Ga-site Si in Al$_{2}$GaN$_{3}$ [P3m1, trigonal] (site fraction 1/4) was studied in RPBE (remark: doubtful: it includes the strain energy of another functional's geometry), where its substitution energy equals 0.37 eV.
Within MACE-MPA-0 (machine-learned potential), O substituting for N in WC-type NbN [P-6m2] (1 in 18) is found to have a substitution energy of -0.68 eV.
Within PBE+D3(BJ), Br-site I in ruthenium tribromide (RuBr$_{3}$) [P6$_{3}$/mcm, hexagonal] (site fraction 1/18) is found to have a substitution energy of 0.18 eV.
S-site P in vysotskite (palladium monosulfide) (site fraction 1/16) was studied in PET-MAD-S 1.6 (machine-learned potential), where its substitution energy equals 0.65 eV.
Within PBEsol, K substituting for Ba in Ba2SrSi6 [P-1] (1 in 8) is found to have a substitution energy of 1.52 eV.
A substitutional F atom in a sheet of carbon (C) (at an equibiaxial in-plane strain of +3.2%, 1 of every 32 replaced) was studied in PBEsol, where its substitution energy equals 4.56 eV.
Within SevenNet-l3i5 (machine-learned potential), In substituting for Nb in NbSiC2 [P3m1] (1 in 9) is found to have a substitution energy of 1.53 eV.
Ta-site vanadium (site 1 of 3) in C$_{7}$Ta$_{5}$Zr$_{2}$ [P$\bar{1}$, triclinic] (site fraction 1/10) was studied in PBEsol, where its substitution energy equals 0.92 eV.
Ir-site Au in A15 IrNb$_{3}$ (site fraction 1/8) was studied in PBEsol, where its substitution energy equals 1.19 eV.
Within PBE+D3(BJ), Li-site Zn in LiNa$_{2}$O$_{4}$Sb [P$\bar{6}$m2, hexagonal] (-1% biaxial strain in the (0001) plane (indexed on the ordered cell), 1 in 4) (remark: doubtful: it includes the strain energy of another functional's geometry) is found to have a substitution energy of -0.23 eV.
Si-site Al (site 1 of 3) in O$_{8}$Si$_{3}$Sn [Pmmm, orthorhombic] (site fraction 1/9) was studied in LDA (remark: doubtful: it includes the strain energy of another functional's geometry), where its substitution energy equals 0.88 eV.
S-site As in Pt$_{2}$SSe$_{2}$Te [P3m1, trigonal] (site fraction 1/4) was studied in PET-OMat-S (machine-learned potential) (remark: doubtful: it includes the strain energy of another functional's geometry), where its substitution energy equals -0.08 eV.
Ta-site W (next to 4 Nb and 4 Ta) in NbTa$_{3}$ [Fm$\bar{3}$m, cubic] (site fraction 1/24) was studied in PBE (remark: doubtful: it includes the strain energy of another functional's geometry), where its substitution energy equals -0.13 eV.
P substituting for Se (next to 2 Mo and 1 W) in a sheet of WMoSe4 (1 in 24) was studied in WC (remark: doubtful: it includes the strain energy of another functional's geometry), where its substitution energy equals 1.44 eV.
Within PBEsol+D3(BJ), Mg-site Ga in Mg$_{4}$O$_{8}$SiSn [F$\bar{4}$3m, cubic] (site fraction 1/8) (remark: doubtful: it includes the strain energy of another functional's geometry) is found to have a substitution energy of 3.69 eV.
Within rev-vdW-DF2, S substituting for N (site 1 of 2) in BN [P-6m2] (1 in 18) (remark: doubtful: the cell's symmetry or starting geometry may have kept it from a lower structure) is found to have a substitution energy of 6.73 eV.
Within PBE+D3, N-site Si (site 2 of 2) in B$_{3}$N$_{2}$P [R32, rhombohedral] (site fraction 1/12) (remark: doubtful: it includes the strain energy of another functional's geometry) is found to have a substitution energy of 3.16 eV.
Within TPSS, Ti-site Ta in titanium(III) nitride (TiN) (site fraction 1/16) (remark: doubtful: it includes the strain energy of another functional's geometry) is found to have a substitution energy of 1.66 eV.
P substituting for S (site 2 of 5) in a sheet of Hf2Zr3S10 (1 in 20) was studied in PBE, where its substitution energy equals 2.69 eV.
Within PET-OMAD-S (machine-learned potential), Nb-site Mo (site 2 of 4) in AsNb$_{2}$P [P1, triclinic] (site fraction 1/12) is found to have a substitution energy of 0.80 eV.
Within PET-OMAD-S (machine-learned potential), Al-site Si (next to 11 Al, 2 Cu and 2 Ir) in Al$_{8}$Cu$_{2}$IrPt [C222, orthorhombic] (site fraction 1/24) is found to have a substitution energy of 0.16 eV.
Within MACE-MPA-0 (machine-learned potential), C-site As (site 2 of 5) in C$_{5}$Si$_{3}$Ta$_{2}$ [Cm, monoclinic] (site fraction 1/15) is found to have a substitution energy of 0.71 eV.
Se-site Br (next to 1 Cd and 3 Zn) in CdSe$_{2}$Zn [P6$_{3}$mc, hexagonal] (-1.5% biaxial strain in the (0001) plane (indexed on the ordered cell), 1 in 16) was studied in PET-OMat-S (machine-learned potential), where its substitution energy equals 0.51 eV.
Within SevenNet-0+D3(BJ) (machine-learned potential), S-site P in beta-gallium monosulfide (site fraction 1/16) is found to have a substitution energy of 1.48 eV.
Se-site S in 2H-tungsten(IV) selenide (site fraction 1/16) was studied in r2SCAN (remark: doubtful: it includes the strain energy of another functional's geometry), where its substitution energy equals -0.44 eV.
Within PET-MAD-S 1.6 (machine-learned potential), Sb-site Pb in BiPt$_{2}$SbY$_{2}$ [R3m, rhombohedral] (site fraction 1/4) is found to have a substitution energy of 1.08 eV.
Si-site Bi in nickel disilicide (NiSi$_{2}$) [Fm$\bar{3}$m, cubic] (site fraction 1/16) was studied in revTPSS (remark: doubtful: it includes the strain energy of another functional's geometry), where its substitution energy equals 3.01 eV.
Al-site Pb (site 2 of 3) in AlGaP$_{2}$ [P3m1, trigonal] (site fraction 1/9) was studied in r2SCAN+rVV10 (remark: doubtful: it includes the strain energy of another functional's geometry), where its substitution energy equals 2.78 eV.
Within SevenNet-l3i5 (machine-learned potential), C-site O in rock-salt tantalum(IV) carbide (site fraction 1/16) is found to have a substitution energy of -1.09 eV.
Within PBE, C-site B (site 5 of 5) in C$_{5}$Si$_{4}$Sn [R3m, rhombohedral] (site fraction 1/15) is found to have a substitution energy of 1.64 eV.
Within rSCAN, Li substituting for Na in nitratine (NaNO3) [R-3c] (1 in 8) (remark: doubtful: it includes the strain energy of another functional's geometry) is found to have a substitution energy of -0.07 eV.
Zn substituting for Sn in Mn2HgSn [Pmmm] (1 in 8) was studied in PET-OMat-S (machine-learned potential), where its substitution energy equals -0.30 eV.